- MgPt₂Al(100) surface (I4/mmm), 8.2 Å film: DFT-PBEsol DOS near E_F (about ±0.2 eV) 0.384 states/eV per atom
- Co₃Ni₂Ag(112̄0) surface (P6̄m2), 7.6 Å film: DFT-PBEsol DOS near E_F (about ±0.2 eV) 1.177 states/eV per atom, degree of spin polarisation around E_F -75.15 %, largest single-site spin moment (m_max) 1.935 μB